DFT results

DFT-r2SCAN run on Mo₅NiRh₆ (space group Immm) finished: states at the Fermi level per eV per atom of its element (Mo 4d) = 0.71, states at the Fermi level per eV per atom of its element (Ni 3d) = 0.84, states at the Fermi level per eV per atom of its element (Rh 4d) = 0.44